DFT results

1. Al5Sb3Te3 (space group #25): r²SCAN+rVV10, from the elastic constants polycrystalline longitudinal sound velocity 4.07 km s⁻¹, polycrystalline transverse sound velocity 2.31 km s⁻¹, θ_D from the elastic constants C_ij 241 K
2. Sc3Al5O12 (space group #230): DFT (r2SCAN) r2SCAN phonon thermal conductivity in the a direction at 300 K from Boltzmann transport theory 5.18 W/(m K), κ_L along b at 300 K (r2SCAN, phonon BTE) 5.18 W/(m K), c-axis lattice thermal conductivity at 300 K from the Boltzmann transport equation with r2SCAN 5.18 W/(m K), phonon mean-free-path at a normalised accumulated thermal conductivity of 0.5 at 300 K (Peierls–Boltzmann equation, r²SCAN) 37.8 nm, relative weight of four-phonon processes in the scattering of heat-conducting phonons at 300 K (r2SCAN Boltzmann transport) 4.8 %, largest eigenvalue of κ_lat (r2SCAN, phonon BTE, T = 300 K) 5.18 W/(m K)